Experiment gives K2S (C1 (antifluorite), Fm-3m) a density of 1.805 g/cm³. Experiment gives K2S (Fm-3m) a cohesive energy of 199.9 kcal/mol (experimental atomization energy per formula unit). Calculations on dipotassium sulfide (space group P-62m) with r2SCAN+rVV10 yield a density of 2.05 g/cc, an energy above the convex hull of competing phases of 12 meV per atom and a cohesive energy of the solid of 2.90 eV per atom.